crystal & case & functional & remark & initial-state chemical shift of the Ga 1s binding energy from its mean in the defect-free film [eV] & initial-state Ga 1s core-level binding energy shift relative to the same atom in the defect-free structure [eV] \\
\hline
melt-quenched amorphous InGaZnO4 (quench rate 3 K/ps) & Ga atom (bonded to 5 O; 3.54 Å from the defect) at an O vacancy holding one H (charge -1; as H on metal; the missing O was bonded to 1 Ga and 3 Zn; nearest metals Zn at 2.0 Å, Ga at 2.0 Å, In at 2.1 Å, Zn at 2.8 Å and Ga at 2.9 Å) & r²SCAN & not checked against measurements; a learned potential made the glass; metals trap two of the electrons, and in HSE06 such forms are almost never as stable as charge +1; without the cell's charged background, about 0.2 eV higher per unit of positive charge; with the core hole its sign may differ & -0.02 & -0.03 \\